Q: What does r2SCAN+rVV10 give for melt-quenched amorphous 57.5SiO₂-32CaO-6.1P₂O₅-4.4B₂O₃ (mol%) (remark: a learned potential made the glass)?
A: The material density is 2.569 g/cm³, the Young's modulus (Y) is 57.095 GPa, the avg. CN of cations is 4.466, the bond length (mean) is 1.887 Å and the formation energy per atom (E_form) is -3.002 eV atom⁻¹.

Task: estimate the r2SCAN meta-GGA result for melt-quenched amorphous Ge₄₁Ga₁₅Se₂₂Te₂₂ (remark: a learned potential made the glass).
Answer: static k value 22.373

Task: estimate the HSE06 hybrid DFT result for melt-quenched amorphous 51.4Al₂O₃-22.9Y₂O₃-9.2Sc₂O₃-16.5SiO₂ (mol%) (remark: a learned potential made the glass).
Answer: calculated electronic gap counting tail states 5.347 eV

Task: estimate the r2SCAN+rVV10 result for melt-quenched amorphous Si₀.₃₅Hf₀.₃₄La₀.₃₁O₁.₁₄₄N₀.₄₆₇ (remark: a learned potential made the glass).
Answer: material density 6.41 g/cm³

Q: What does r2SCAN+rVV10 give for amorphous Si74Te26 oxide (remark: a learned potential made the glass)?
A: The cv (harmonic, 500 K) is 0.706 kJ/(kg K) and the cv (harmonic, 600 K) is 0.746 kJ/(kg K).

Q: What does r2SCAN+rVV10 give for melt-quenched amorphous Ge₃₇Sn₁₃Te₂₉Se₂₁ (remark: a learned potential made the glass; this method failed its lab check; its conductivities tend to be low)?
A: The 100 K thermal conductivity by the Allen-Feldman (AF) method is 0.158 W/m·K, the 150 K thermal conductivity by the Allen-Feldman (AF) method is 0.166 W/m·K, the 200 K thermal conductivity by the Allen-Feldman (AF) method is 0.170 W/m·K, the 250 K thermal conductivity by the Allen-Feldman (AF) method is 0.171 W/m·K, the 400 K thermal conductivity by the Allen-Feldman (AF) method is 0.173 W/m·K and the 500 K thermal conductivity by the Allen-Feldman (AF) method is 0.173 W/m·K.

Task: estimate the r2SCAN+rVV10 result for amorphous Hf54La46 oxynitride with 33% N (remark: a learned potential made the glass; this method failed its lab check; its conductivities tend to be low).
Answer: 600 K thermal conductivity by the Allen-Feldman (AF) method 0.804 W/m·K

Task: estimate the HSE06 hybrid DFT result for the Nᵢ defect in melt-quenched amorphous La₁₈.₁₈Si₁₈.₁₈O₆₃.₆₄ (remark: this method missed its lab check; a learned potential made the glass).
Answer: σ[ε_vert(-3→-2) − E_VBM] over sites 0.61 eV